Simulation summary

[HISS] α-quartz SiO2, Os-for-Si substitution (Os_Si), net magnetization 2 μB (q = 0), 3 μB (q = -1), metastable geometry for q = 0 (remark: a lower electronic state was found; such values missed their lab check): vertical optical emission energy, conduction band to defect, charge 0 before capture = 2.33 eV, vertical photoionization energy for electron emission from charge state -1 = 5.30 eV, vertical luminescence energy for valence-band hole capture, initial defect charge -1 = 3.67 eV, vertical photoionization energy for hole emission from charge state 0 = 6.65 eV
[HSE06 hybrid DFT] monoclinic HfO2 [P21/c], Pb on Hf's site, net spin 1 μB at charge -1 and 0 μB at charge -2 (remark: one charge is never the lowest (negative U); the host also self-traps holes; such energies were too low in their lab check): vertical luminescence energy for valence-band hole capture, initial defect charge -2 = 2.07 eV, vertical photoionization energy for hole emission from charge state -1 = 4.15 eV